## OH-terminated α-cristobalite SiO₂(101) with 4.9 single Si-OH groups per nm², band of the rock of CH3 bonded to O (4 modes per cell) at the reacting site after the step O-Hf(OMe)3* → O-HfH(OMe)2* + H2C=O (earlier: Hf(OMe)4 monomer binds at O-H and loses OMe as MeOH), lateral cell size 1.6 nm²
r²SCAN+rVV10 results
remark: such values missed their lab check in r2SCAN+rVV10; the product may have lower forms
position of the band's lowest-lying mode in the harmonic approximation: 1172 cm-1
ω_harm (highest mode of the band): 1183 cm-1